Calculated properties

Formula & Symmetry & Theory & Result \\
\hline
InSiS3 & P-31m & HSE06+D3 & calculated band gap 2.15 eV \\
strontium nickel tungstate (Sr2NiWO6) & I4/m & r2SCAN+U & energy of a vacancy of O in a face 3.93 eV \\
NaGe2N3 & Cmc2_1 & r2SCAN & shear modulus 86 GPa; Young's modulus 216 GPa \\
Bi3InTa12O36 & Cm & r2SCANh & formation energy -2.79 eV/atom \\